Computed values

Formula	Space group	Case	Theory	Adsorption energy of CO by a learned potential, on a structure that it relaxed and DFT didn't [eV]
WRu<sub>3</sub>Si<sub>2</sub>	#123	(001) surface	learned potential, on a structure that it relaxed and DFT didn't	-0.84
Sc<sub>2</sub>HfN<sub>3</sub>	#164	(11-22) surface	learned potential, on a structure that it relaxed and DFT didn't	-1.79
Mn2Pd3	I4/mmm	(105) surface, slab: large	learned potential, on a structure that it relaxed and DFT didn't	-1.23
Ca2Pt2Al	C2/c	(110) surface	learned potential, on a structure that it relaxed and DFT didn't	-1.21
Ta<sub>2</sub>Ni<sub>3</sub>Ru<sub>3</sub>	#47	(001) surface	learned potential, on a structure that it relaxed and DFT didn't	-1.93